YSc₂Pd₃ [No. 123] by WC => computed bandgap energy 0.00 eV
VFeCoGa [F-43m], +1.6% uniaxial strain along [001] by PBEsol => crystal density 8.592 g/cm^3, ⟨dNN⟩ 2.454 Å, minimum first-shell coordination distance d_min of V 2.454 Å, first-shell V bond distance (max.) 2.454 Å, mean transverse normal strain -0.711 %
MnPd₂Li [No. 225] by LDA (VWN) => D(E) averaged from about 0.2 eV below to about 0.2 eV above EF 0.310 states/eV per atom, avg. Fermi velocity vF 5.991 10⁵ m/s, spin polarization P close to the Fermi level -6.10 %, largest single-site spin moment (m_max) 3.747 Bohr magnetons
Ta₂In₃ [No. 83] by LDA => cell volume per atom 18.9 Å³ per atom
Ba₅Hf₄Se₁₃ [No. 139] by MACE-MPA-0 (machine-learned potential) => arithmetic mean of the Voigt and Reuss shear moduli 24.31 GPa, isotropic Young's modulus in the Voigt–Reuss–Hill (VRH) scheme 63.00 GPa, c11 99.39 GPa, c12 26.83 GPa, c13 29.80 GPa, c33 91.15 GPa
Sc₂O₃ [No. 186], under an applied pressure of 12 GPa by r2SCAN => computed minimum direct energy gap 2.378 eV; vs expt.: Sc2O3 (cubic, Ia-3) at ambient pressure: band gap = 6.0 eV
NiPdAu2In [P3m1] by PBEsol => crystal density 12.91 g/cm^3, ⟨dNN⟩ 2.635 Å, cell parameter a 4.221 Å, lattice constant c 5.619 Å, mean distance between the nickel site and the 6 closest atoms 2.554 Å
Al₅Sb₃Se₃ [No. 25], under uniaxial strain of +1.6% in the [010] direction by HSE06 => computed minimum direct energy gap 1.459 eV, hole effective mass (harmonic mean over directions) 0.283 m_e, strain energy per atom 1.582 meV per atom, stress along the uniaxial loading direction (positive for tension) 1.135 GPa
Ac₂HfN₂S₂ [No. 139], under uniaxial strain of +3% in the [001] direction by r2SCAN => strain energy per atom 7.254 meV per atom, stress along the uniaxial loading direction (positive for tension) 3.651 GPa
WNi₇ [No. 187], under uniaxial strain of +3% in the [11̄00] direction, other dimensions fixed by PET-OMat-S (machine-learned potential) => strain energy per atom 10.43 meV per atom, stress along the uniaxial loading direction (positive for tension) 9.551 GPa
Au₇Ni₂ [No. 162] by r2SCAN => cell parameter a 4.960 Å, lattice constant c 6.797 Å, crystal density 17.16 g/cm^3, ⟨dNN⟩ 2.724 Å
Mg4HgPbSe4Te2 [Cm], +1.5% biaxial strain in the (010) plane by HSE06 => cell volume per atom 31.1 Å³ per atom
TiNiAl2 [P4/mmm] by r2SCAN => cell volume per atom 13.8 Å³ per atom
BeZn₃TeS₃ [No. 160] by LDA+U => computed bandgap energy 1.49 eV
FeIr₃ [No. 221], under uniaxial strain of -0.8% in the [001] direction by PBEsol => stress along the uniaxial loading direction (positive for tension) -3.051 GPa
Nd₂FeIrO₆ [No. 123] by PBEsol => cell volume per atom 11.7 Å³ per atom